DFT results

compound & symmetry & system & functional & bulk modulus B [GPa] & observed \\
\hline
FePdAs3Se & #4 & - & DFT-PBEsol & 136 & - \\
Nb2Cr3C4 & R-3m & - & DFT-r2SCAN & 192 & - \\
Ni2Pd13 & #2 & - & DFT-r2SCAN & 181 & - \\
GeSbSe & #52 & - & r²SCAN+rVV10 & 24 & - \\
Gd4PdO7 & #12 & - & DFT-r2SCAN & 139 & - \\
MnZn2As2 & #164 & - & DFT-r2SCAN & 73 & - \\
Zr3Ti3Cr6Ge5Si & P-62m & - & DFT-r2SCAN & 125 & - \\
CdSb4Se4 & P-3m1 & - & r²SCAN+rVV10 & 36 & - \\
NiV6Te6 & #189 & - & r²SCAN+rVV10 & 74 & - \\
Mn6Ni5Cu25 & P4/mmm & - & DFT-r2SCAN & 155 & - \\
Ge4As2S & #166 & - & r²SCAN+rVV10 & 65 & - \\
vanadia & #11 & no spin & r²SCAN+U+rVV10 & 58 & V2O5 (Pmmn): bulk modulus 50 GPa \\